Calculated properties

Within r²SCAN+rVV10, a free-standing (111) film of 5 cation layers cut from polar orthorhombic (Pca21) ZrO2 (polar axis c, with 2 × (OH⁻ added on the positive face and H⁺ added on the negative face) per 46 Å² cell) (remark: not checked against measurements; sensitive to the arrangement of H) is found to have a vacuum level step across the film (positive-polarization side minus negative-polarization side) of 0.02 eV and a Δ(E<sub>vac</sub> − E<sub>VBM</sub>) relative to the bare film (bulk VBM, mean of the two faces) of -1.69 eV. a slab model of the orthorhombic Pca21 Hf<sub>0.5</sub>Zr<sub>0.5</sub>O<sub>2</sub> (111) surface (free-standing, 6 cation layers) (polar axis c, Hf and Zr in alternate planes, 1×2 cell, with 2 × (OH⁻ added on the positive face and H⁺ added on the negative face) per 91 Å² cell) was studied in PBEsol on r²SCAN+rVV10 geometries (remark: not checked against measurements; sensitive to the arrangement of H), where its vacuum level step across the film (positive-polarization side minus negative-polarization side) equals 0.59 eV. Within HSE06 on r²SCAN+rVV10 geometries, a slab model of the orthorhombic Pca21 HfO<sub>2</sub> (001) surface (free-standing, 6 cation layers) (polar axis c, 1×2 cell, with 3 × (F⁻ added on the positive face and O replaced by F on the negative face) per 52 Å² cell) (remark: not checked against measurements; it may have no barrier to the lower form; only metastable) is found to have a vacuum level step across the film (positive-polarization side minus negative-polarization side) of -0.58 eV.